Q: What does ωB97X-D3(BJ) give for an intermediate of the gas-phase reaction Ru(C2H5)Cp(CO)2 + Si(NH2)(OSiH3)3 → Ru(NHSi(OSiH3)3)Cp(CO)2 + C2H6 (singlet, in which the incoming O or N is bound to a CO's carbon; second reactant: a molecular model of an amino group on oxide; surface modeled: silicon oxynitride)?
A: The hydrogen–carbon distance for the bond that the reaction forms is 1.10 Å and the Mayer bond order (MBO) of the H–C bond created during the reaction is 0.95.

Task: estimate the ωB97X-D3(BJ) result for the transition state of the gas-phase protolysis Ti(CH3)Cl3 + (CH3)3CNH2 → Ti((CH3)3CNH)Cl3 + CH4 (singlet path).
Answer: incipient H–C bond distance 1.42 Å and MBO of the forming H–C bond 0.44

Q: What does ωB97X-D3(BJ) give for the reactant complex of the gas-phase protolysis ScCp3 + N2H4 → Sc(NH2NH)Cp2 + CpH (singlet)?
A: The hydrogen–carbon distance for the bond that the reaction forms is 2.17 Å and the Mayer bond order (MBO) of the H–C bond created during the reaction is 0.10.

Q: What does ωB97X-D3(BJ) give for the transition state of the gas-phase protolysis Ir(MeCp)(chd) + HBr → Ir(chd)Br + MeCpH (singlet path; MeCpH: 1-methylcyclopentadiene, chd: 1,3-cyclohexadiene)?
A: The incipient H–C bond distance is 1.16 Å and the MBO of the forming H–C bond is 0.75.

Task: estimate the ωB97X-D3(BJ) result for the TS of the protolysis Ga(CH3)F2(g) + HF(g) → GaF3(g) + CH4(g) (singlet path).
Answer: incipient H–C bond distance 1.42 Å and MBO of the forming H–C bond 0.42

Q: What does ωB97X-D3(BJ) give for the product complex of the gas-phase protolysis MnCp2 + HCOOH → Mn(HCOO)Cp + CpH (sextet)?
A: The hydrogen–carbon distance for the bond that the reaction forms is 1.10 Å and the Mayer bond order (MBO) of the H–C bond created during the reaction is 0.90.

Task: estimate the ωB97X-D3(BJ) result for the TS of the protolysis Ga(CH3)2(OH)(g) + H2O(g) → Ga(CH3)(OH)2(g) + CH4(g) (singlet path).
Answer: incipient H–C bond distance 1.43 Å and MBO of the forming H–C bond 0.43

Q: What does ωB97X-D3(BJ) give for the product complex of the gas-phase protolysis RuCp2 + PH3 → Ru(PH2)Cp + CpH (singlet)?
A: The hydrogen–carbon distance for the bond that the reaction forms is 1.10 Å and the Mayer bond order (MBO) of the H–C bond created during the reaction is 0.94.